First-principles data

Ni3Zn2B (C2/m) by r2SCAN → volume 10.4 Å³/atom
Y2MgRhO6 (P2_1/c) by r2SCAN → volume 11.3 Å³/atom
TiMnRu2 (Fm-3m) by r2SCAN → volume 14.0 Å³/atom
Sm2Hf2O5S2 (I4/mmm) by r2SCAN → volume 16.9 Å³/atom